DFT results

La2RhPdB2N2 in P-4m2 was studied in DFT-r2SCAN, where its energy of formation equals -1.2 eV/atom.

Co2Al2Sn in P-3m1 was studied in DFT-PBEsol, where its energy of formation equals -0.3 eV/atom.

CaPbMo2O8 in I-4 was studied in DFT-PBEsol, where its energy of formation equals -2.2 eV/atom.

Within DFT-PBEsol, CaGe4O4 in I4_1/amd (remark: doubtful: two programs disagree under PBEsol) is found to have an energy of formation of -0.7 eV/atom.